At the r2SCAN+D3(BJ) level, hexagonal WNbO4 in P-6m2, no. 187 (ε_biax = -3% in the (0001) plane) shows a density of states within about 0.2 eV of the Fermi level of 0.423 states/eV per atom.
At the AM05 level, orthorhombic YRe2SiC in Cmcm, no. 63 shows a calculated band gap of 0.00 eV.
At the GGA-PBEsol level, hexagonal Ni6Si2Ge in P-6, no. 174 (under an applied pressure of 10 GPa) shows a density of states within about 0.2 eV of the Fermi level of 0.381 states/eV per atom.
According to GW (G₀W₀@PBEsol), tetragonal SrAl2HfO6 in P4/mmm, no. 123 (under an applied pressure of 6 GPa) has a calculated smallest direct gap of 4.520 eV.